Ag2Ca4CN (space group Amm2, #38)
functional: r2SCAN
average distance between C and its 6 nearest neighbours: 2.539 angstrom

Nb2CN (space group Imm2, #44)
functional: r2SCAN
average distance between C and its 6 nearest neighbours: 2.247 angstrom